Calculated properties

Crystal & Symmetry & Case & experiment & Functional & Remark & Theoretical direct band gap [eV] \\
\hline
Ca2SiO4 & P2_1/c & -1.5% uniaxial strain along [100] & - & PBE+D3(BJ) & - & 4.955 \\
tetragonal SrMoO4 & - & +3% uniaxial strain along [001], other dimensions held & - & HSE06@PBE & - & 5.547 \\
Bi2OSCl2 & P-4m2 & - & - & PBE0@PBE & - & 3.115 \\
rutile TiO2 & P42/mnm & - & smallest direct gap = 3.2 eV (rutile) & HSE06 & - & 3.461 \\
KMgSb & P4/nmm & -3% biaxial strain in the (001) plane & - & TASK & - & 2.721 \\
Sn3SiO8 & R-3 & +1% biaxial strain in the (0001) plane & - & optB88-vdW & - & 0.588 \\
Bi2Te3 & - & 2D sheet, +2% biaxial strain in its plane & - & HSE06@PBE & - & 1.654 \\
Sc2InGaS6 & Cm & -1% biaxial strain in the (001) plane & - & LDA & - & 1.558 \\
InGa7Te3Se5 & P3m1 & +3.38% shear strain between [11-20] and [0001] & - & PBE0@PBE & - & 1.434 \\
SrBaHf2O6 & P4/mmm & - & - & HSE06 & - & 5.484 \\
CsHgSb & P6_3/mmc & - & - & PBEsol0 & doubtful: the step to a band edge, which was taken from another method's bands, may not hold here & 0.676 \\
Sc2GaAlO6 & P-6m2 & -2% biaxial strain in the (0001) plane & - & LDA & - & 3.539 \\
Pb3HfTi2O9 & Cmmm & - & - & PBEsol & - & 2.136 \\
TiPb2S6 & P-3m1 & +1.5% biaxial strain in the (0001) plane & - & PBE0 & doubtful: the step to a band edge, which was taken from another method's bands, may not hold here & 1.678 \\
CdZnSnO4 & Pmc2_1 & at 8 GPa & - & HSE06 & - & 2.433 \\
Ruddlesden-Popper Sr2TiO4 & I4/mmm & +1.5% biaxial strain in the (100) plane & - & B3LYP & - & 3.948 \\